DFT results

[r²SCAN+rVV10] HP1-silicon disulfide: reciprocal of the direction-averaged inverse hole effective mass = 1.638 m0
[PBEsol] MoWO6 [R3m], -1% equibiaxial strain in (0001): reciprocal of the direction-averaged inverse hole effective mass = 1.690 m0, E_strain = 2.132 meV/atom, average of the two in-plane principal stresses (tension taken as positive) = -2.349 GPa
[LDA] AuCuBa4As2 [P4/mmm] (remark: doubtful: the gap is so narrow that the bands may be inverted): reciprocal of the direction-averaged inverse hole effective mass = 0.182 m0
[r2SCAN] gallium vanadate [Pnc2], cell parameters taken from GaNbO4: reciprocal of the direction-averaged inverse hole effective mass = 1.909 m0